Calculated properties

ωB97M-V/SMD//B3LYP-D4 gives the first transition state in the aqueous cleavage of the In-As bond of In(OH)2(H2O)-AsH2 (a cluster model of InAs) by water (2 further explicit waters, in pure water, hydrolysis; at this point: 3 H transfers) a Wiberg bond index (WBI) for the In-As bond to the departing group of 0.74, an IAO atomic charge at the In centre of 1.41 e and an intrinsic atomic orbital (IAO) charge of the departing arsenic of 0.05 e.

ωB97M-V/SMD//B3LYP-D4 predicts that TS1 (aqueous In–As cleavage by OH⁻, In(OH)$_2$(H$_2$O)-AsH$_2$ cluster model of InAs) (1 further explicit water, etchant at 1 mol/L, hydrolysis; at this point: In-As breaks) has a Wiberg bond index (WBI) for the In-As bond to the departing group of 0.18, an IAO atomic charge at the In centre of 1.50 e and an intrinsic atomic orbital (IAO) charge of the departing arsenic of -0.62 e.